Ag4Nb5MoO15F5 [P1, No. 1] by hybrid DFT (HSE06) → theoretical direct gap E_g^dir 2.72 eV, theoretical E_gap with SO coupling 2.63 eV